Calculated properties

* indium molybdate (In2Mo3O12) (Pbcn), (100)-oriented surface: the study of adsorption in HSE06+D4 (starting from r2SCAN's structures) adsorption energy of OH by HSE06+D4 2.29 eV
* Ag16PtIn15Te24Se8 (P1): r2SCAN+rVV10 bulk modulus 47 GPa
* magnesium boron nitride (Mg3BN3) (P6_3cm): r2SCAN formation energy -1.04 eV per atom
* NiBa3O4 (R-3c): r2SCAN+rVV10 shear modulus 38 GPa, Young's modulus 99 GPa